Calculated properties

SevenNet-0 (machine-learned potential) predicts that orthorhombic ordered Mg0.25Cd0.75S0.5Se0.5 (space group Amm2) (under biaxial strain of -2.4% in the (010) plane) has a mean atomic volume of 27 Å3/atom. PBEsol gives orthorhombic ordered Ge0.5Si0.5O2 (space group C2221) a maximum first-shell Ge–neighbour separation r_max of 1.761 angstrom. PBE predicts that tetragonal ordered InP0.5As0.5 (space group P-4m2) has a mean atomic volume of 28 Å3/atom. HSE06@PBE predicts that monoclinic Ge2Bi2SeTe4 (space group Cm) (remark: doubtful: the k-points may have missed a band edge, or a crossing of bands) has a theoretical bandgap energy of 0.4 eV. PET-OMat-S (machine-learned potential) gives tetragonal CSi7 (space group P-4m2) an elastic constant C44 of 78.88 GPa, a polycrystalline Poisson's ratio ν (Hill average) of 0.235, a Vickers hardness (empirical model) of 9.842 GPa, a longitudinal sound speed in the polycrystalline material of 8.732 km s⁻¹, a transverse elastic wave velocity in the polycrystal of 5.142 km s⁻¹ and a Debye temperature from elastic constants of 652.6 K. PBE predicts that orthorhombic KBiHf2O6 (potassium bismuth hafnium oxide) (space group Amm2) (under biaxial strain of +1.5% in the (001) plane) has a lattice constant a of 8.427 angstrom, a unit-cell parameter b of 5.899 angstrom, a c-axis length of 5.896 angstrom, a crystal density of 7.943 g/cm^3, an average distance from each atom to its closest neighbor of 2.157 angstrom and a shortest bond length from K to its first coordination sphere of 2.908 angstrom. PBE gives tetragonal intermetallic NiCu2 (space group I4/mmm) (under biaxial strain of +0.8% in the (001) plane) a mean atomic volume of 12 Å3/atom. PET-MAD-S 1.6+D3(BJ) (machine-learned potential) gives trigonal ordered Sn0.25Si0.25Ge0.5 (space group P3m1) (+1.2% uniaxial deformation along [11-20]) (remark: without LO-TO splitting) a highest optical phonon frequency at Γ of 388 cm⁻¹.